{"formula": "wurtzite AlN with Zn on 16.7% of the cation sites and Zr on 16.7% of the cation sites", "case": "(0001) film at +1% biaxial strain, one quasi-random Al32Zn8Zr8N48 cell, single domain", "xc": "r²SCAN", "remark": "not checked against measurements", "elastic constant C11 [GPa]": 303, "elastic constant C12 [GPa]": 131, "elastic constant C13 [GPa]": 117, "elastic constant C33 [GPa]": 244, "elastic constant C44 [GPa]": 98}
{"formula": "wurtzite AlN doped with 16.7% B on the cation sites", "case": "(0001) film at 0% biaxial strain, one quasi-random Al40B8N48 cell, single domain", "xc": "r²SCAN+rVV10", "remark": "not checked against measurements", "elastic constant C11 [GPa]": 438, "elastic constant C12 [GPa]": 148, "elastic constant C13 [GPa]": 120, "elastic constant C33 [GPa]": 404, "elastic constant C44 [GPa]": 133}
{"formula": "wurtzite GaN co-doped with Ca (25% of cation sites) and Ti (25% of cation sites)", "case": "stress-free, one quasi-random Ga24Ca12Ti12N48 cell, single domain", "xc": "r²SCAN+rVV10", "remark": "not checked against measurements", "elastic constant C11 [GPa]": 229, "elastic constant C12 [GPa]": 126, "elastic constant C13 [GPa]": 112, "elastic constant C33 [GPa]": 193, "elastic constant C44 [GPa]": 64}
{"formula": "polar orthorhombic (Pca21) HfO2 with Nd on 6.25% of the cation sites and compensating vacancies on 1.56% of the O sites", "case": "(001) film at +2% biaxial strain, one quasi-random Hf30Nd2O63 cell, single domain, axis 1 the long one and 3 along the polarization as counted from fluorite", "xc": "PBEsol", "remark": "not checked against measurements", "elastic constant C11 [GPa]": 232, "elastic constant C22 [GPa]": 341, "elastic constant C33 [GPa]": 330, "elastic constant C23 [GPa]": 104, "elastic constant C13 [GPa]": 69, "elastic constant C12 [GPa]": 74}